DFT results

| Compound | Case | Method | Remark | Result |
|---|---|---|---|---|
| clean Ru(0001) surface | reaction HfCl4 → HfCl3* + Cl* at a full inhibitor layer of thiophene (bound by thiophene → C4H4S*; 2.5 per nm²), 10 Pa gas pressure, 1.57 nm² cell | transition-state theory on optB88-vdW//r2SCAN+rVV10 | not checked against measurements; an unconfirmed saddle; with estimated vibrations | Arrhenius activation energy of the reaction from the adsorbed state at 250 °C 0.39 eV; log10 of the rate constant from the adsorbed state in s⁻¹ at 250 °C 9.4; log10(k_−1/s⁻¹) for the reverse step at 250 °C 11.1; log10 of the forward turnover frequency in s⁻¹ at 250 °C, neglecting the reverse reaction 4.0 |
| Si(110), with one H on each top Si atom | reaction Si-H* + PH3 → Si-PH2* + H2, 1.25 nm² cell, gas at 10 Pa | transition-state theory on optB88-vdW//r2SCAN+rVV10 | r2SCAN+rVV10 missed its lab check on sticking probabilities; with estimated vibrations | Arrhenius activation energy of the reaction from the adsorbed state at 250 °C 2.06 eV; log10 of the rate constant from the adsorbed state in s⁻¹ at 250 °C -8.9; log10(k_−1/s⁻¹) for the reverse step at 250 °C -7.1; base-10 logarithm of the reactive sticking coefficient, 250 °C -21.4 |
| clean Cu(111) surface | reaction [C5H7O2]* + Hf(MeCp)2Me(OMe) → Me* + [C5H7O2]Hf(MeCp)2(OMe)* (Hf(MeCp)2Me(OMe) = methoxo(methyl)bis(methylcyclopentadienyl)hafnium) at a full inhibitor layer of acetylacetone (enol) (bound by Hacac → C5H7O2* + ½ H2; 2.7 per nm²), 10 Pa gas pressure, 1.48 nm² cell | transition-state theory on rev-vdW-DF2//r2SCAN+rVV10 | not checked against measurements; from a constrained structure, not a true saddle; the true top may be higher; with estimated vibrations | Arrhenius activation energy of the reaction from the adsorbed state at 250 °C 1.01 eV; log10 of the rate constant from the adsorbed state in s⁻¹ at 250 °C 1.8; base-10 logarithm of the reactive sticking coefficient, 250 °C -12.9 |
| a-SiO2 with a surface OH coverage of 4.1 per nm² | reaction W(CO)6 → W(CO)5* + CO at a full inhibitor layer of (dimethylamino)trimethylsilane (bound by SiMe3(NMe2) + H* → SiC3H9* + C2H7N; 2.8 per nm²), less one molecule per cell,, 10 Pa gas pressure, 1.45 nm² cell | transition-state theory on ωB97M-V//r2SCAN+rVV10 | not checked against measurements; one patch of a glass that a learned potential made; the slab has a lower form; with estimated vibrations | Arrhenius activation energy of the reaction from the adsorbed state at 250 °C 1.54 eV; log10 of the rate constant from the adsorbed state in s⁻¹ at 250 °C -2.7; log10(k_−1/s⁻¹) for the reverse step at 250 °C 7.4; Arrhenius activation energy for desorption of the gaseous product at 250 °C 0.09 eV; lg(k_des/s⁻¹) for gaseous product desorption, T = 250 °C 12.8; base-10 logarithm of the reactive sticking coefficient, 250 °C -13.9 |
| clean W(110) surface | reaction Zr(NMe2)4 → C8H23N4Zr* + H* (by C-H scission; Zr(NMe2)4 = tetrakis(dimethylamido)zirconium) at a full inhibitor layer of aniline (bound by aniline → C6H6N* + ½ H2; 2.0 per nm²), less one molecule per cell,, 10 Pa gas pressure, 1.48 nm² cell | transition-state theory on rev-vdW-DF2//r2SCAN+rVV10 | not checked against measurements; from a constrained structure, not a true saddle; with estimated vibrations | Arrhenius activation energy of the reaction from the adsorbed state at 250 °C 0.22 eV; log10 of the rate constant from the adsorbed state in s⁻¹ at 250 °C 11.0; log10(k_−1/s⁻¹) for the reverse step at 250 °C -0.9; base-10 logarithm of the reactive sticking coefficient, 250 °C 0.0 |
| a-HfO2 with a surface OH coverage of 6.7 per nm² | reaction O-H* + HfCpCl3 → O-HfCl3* + CpH (HfCpCl3 = trichloro(cyclopentadienyl)hafnium), 10 Pa gas pressure, 1.19 nm² cell | transition-state theory on ωB97M-V//r2SCAN+rVV10 | r2SCAN+rVV10 missed its lab check on sticking probabilities; one patch of a glass that a learned potential made | Arrhenius activation energy of the reaction from the adsorbed state at 250 °C 1.28 eV; log10 of the rate constant from the adsorbed state in s⁻¹ at 250 °C 1.1; log10(k_−1/s⁻¹) for the reverse step at 250 °C 7.0; base-10 logarithm of the reactive sticking coefficient, 250 °C 0.0 |
| bare Mo(110) | reaction Ru(tmm)(CO)3 → Ru(tmm)(CO)3* (between the inhibitors; Ru(tmm)(CO)3 = tricarbonyl(trimethylenemethane)ruthenium) at a full inhibitor layer of (dimethylamino)trimethylsilane (bound by SiMe3(NMe2) → SiC5H14N* + ½ H2; 2.0 per nm²), 1.54 nm² cell, gas at 10 Pa | transition-state theory on rev-vdW-DF2//r2SCAN+rVV10 | not checked against measurements; from a constrained structure, not a true saddle; its electronic state is in doubt; the inhibitors move aside, over an unknown barrier; the top may be a constrained point on the way into the layer; with estimated vibrations | Arrhenius activation energy of the reaction from the adsorbed state at 250 °C 0.55 eV; log10 of the rate constant from the adsorbed state in s⁻¹ at 250 °C 6.2 |
| a-Si3N4 with 4.3 NH2/nm² and 4.3 NH/nm² | reaction N-H* + Ru(tmm)(CO)3 → N-Ru(CO)3(tmm·H)* (Ru(tmm)(CO)3 = tricarbonyl(trimethylenemethane)ruthenium) at a full inhibitor layer of benzenethiol (bound by PhSH + NH2* → C6H5S* + NH3; 3.4 per nm²), less one molecule per cell,, 10 Pa gas pressure, 1.16 nm² cell | transition-state theory on rev-vdW-DF2//r2SCAN+rVV10 | not checked against measurements; its edge-sharing tetrahedra may be unusually reactive; one patch of a glass that a learned potential made; the slab has a lower form; with estimated vibrations | Arrhenius activation energy of the reaction from the adsorbed state at 250 °C 1.45 eV; log10 of the rate constant from the adsorbed state in s⁻¹ at 250 °C -0.8; log10(k_−1/s⁻¹) for the reverse step at 250 °C 5.9; log10 of the forward turnover frequency in s⁻¹ at 250 °C, neglecting the reverse reaction -10.8 |
| clean (100) surface of TiN | reaction [C6H5S]* + Ru(EtCp)2 → EtCp* + [C6H5S]Ru(EtCp) (Ru(EtCp)2 = bis(ethylcyclopentadienyl)ruthenium) at a full inhibitor layer of benzenethiol (bound by PhSH → C6H5S* + ½ H2; 2.8 per nm²), less one molecule per cell,, 10 Pa gas pressure, 1.78 nm² cell | transition-state theory on r2SCAN+rVV10 | not checked against measurements; a lower path may exist; from a constrained structure, not a true saddle; its electronic state is in doubt; with estimated vibrations | Arrhenius activation energy of the reaction from the adsorbed state at 250 °C 3.06 eV; log10 of the forward prefactor in s⁻¹ at 250 °C, with the adsorbed state as the initial state 13.5; log10 of the rate constant from the adsorbed state in s⁻¹ at 250 °C -15.9 |
| a-Al2O3 with a surface OH coverage of 7.2 per nm² | reaction Ru(tmm)(CO)3 → Ru(tmm)(CO)2* + CO (Ru(tmm)(CO)3 = tricarbonyl(trimethylenemethane)ruthenium) at a full inhibitor layer of bis(dimethylamino)dimethylsilane (bound by SiMe2(NMe2)2 + H* → SiC4H12N* + C2H7N; 1.8 per nm²), less one molecule per cell,, 10 Pa gas pressure, 1.11 nm² cell | transition-state theory on rev-vdW-DF2//r2SCAN+rVV10 | not checked against measurements; an unconfirmed saddle; one patch of a glass that a learned potential made; the slab has a lower form; with estimated vibrations | Arrhenius activation energy of the reaction from the adsorbed state at 250 °C 1.53 eV; log10 of the rate constant from the adsorbed state in s⁻¹ at 250 °C -1.4; log10(k_−1/s⁻¹) for the reverse step at 250 °C 6.2; base-10 logarithm of the reactive sticking coefficient, 250 °C -13.5 |
| AlN(0001) surface terminated by NH2 on three quarters of the top Al and by NH3 on the remaining quarter | reaction N-H* + MoO2(acac)2 → N-MoO(OH)(acac)2* (MoO2(acac)2 = bis(acetylacetonato)dioxomolybdenum), 10 Pa gas pressure, 1.00 nm² cell | transition-state theory on optB88-vdW//r2SCAN+rVV10 | r2SCAN+rVV10 missed its lab check on sticking probabilities; a higher saddle may lie on the way; crowded by its periodic images; other bonds change too; the polar slab has an unscreened field; with estimated vibrations | Arrhenius activation energy of the reaction from the adsorbed state at 250 °C 1.27 eV; log10 of the rate constant from the adsorbed state in s⁻¹ at 250 °C -1.2; log10(k_−1/s⁻¹) for the reverse step at 250 °C 4.7; log10 of the forward turnover frequency in s⁻¹ at 250 °C, neglecting the reverse reaction -5.4 |
| hydroxylated monoclinic ZrO2(-111), with 4.5 bridging OH per nm² | reaction Ru(tmm)(CO)3 → Ru(tmm)(CO)2* + CO (Ru(tmm)(CO)3 = tricarbonyl(trimethylenemethane)ruthenium) at a full inhibitor layer of (dimethylamino)trimethylsilane (bound by SiMe3(NMe2) + H* → SiC3H9* + C2H7N; 3.0 per nm²), 1.33 nm² cell, gas at 10 Pa | transition-state theory on HSE06-D3(BJ)//r2SCAN+rVV10 | not checked against measurements; from a constrained structure, not a true saddle; with estimated vibrations | Arrhenius activation energy of the reaction from the adsorbed state at 250 °C 3.94 eV; log10 of the rate constant from the adsorbed state in s⁻¹ at 250 °C -25.0; base-10 logarithm of the reactive sticking coefficient, 250 °C -38.8 |
| a-Ta2O5 with a surface OH coverage of 4.7 per nm² | reaction [C2H5O]* + Ru(EtCp)2 → EtCp* + [C2H5O]Ru(EtCp) (Ru(EtCp)2 = bis(ethylcyclopentadienyl)ruthenium) at a full inhibitor layer of ethanol (bound by EtOH + OH* → C2H5O* + H2O; 4.7 per nm²), 10 Pa gas pressure, 1.27 nm² cell | transition-state theory on r2SCAN+rVV10 | not checked against measurements; from a constrained structure, not a true saddle; one patch of a glass that a learned potential made; the products lie above the transition state; the slab has a lower form; with estimated vibrations | Arrhenius activation energy of the reaction from the adsorbed state at 250 °C 2.69 eV; log10 of the forward prefactor in s⁻¹ at 250 °C, with the adsorbed state as the initial state 12.0; log10 of the rate constant from the adsorbed state in s⁻¹ at 250 °C -13.9; base-10 logarithm of the reactive sticking coefficient, 250 °C -27.1 |
| a-TiO2 with a surface OH coverage of 4.1 per nm² | reaction [C2H5O]* + Ru(tmm)(CO)3 → [C2H5O]Ru(tmm)(CO)2* + CO (Ru(tmm)(CO)3 = tricarbonyl(trimethylenemethane)ruthenium) at a full inhibitor layer of ethanol (bound by EtOH + OH* → C2H5O* + H2O; 4.1 per nm²), less one molecule per cell,, 10 Pa gas pressure, 1.46 nm² cell | transition-state theory on optB88-vdW//r2SCAN+rVV10 | not checked against measurements; an unconfirmed saddle; one patch of a glass that a learned potential made; with estimated vibrations | Arrhenius activation energy of the reaction from the adsorbed state at 250 °C 1.53 eV; log10 of the rate constant from the adsorbed state in s⁻¹ at 250 °C -2.2; log10(k_−1/s⁻¹) for the reverse step at 250 °C 6.3; base-10 logarithm of the reactive sticking coefficient, 250 °C -13.1 |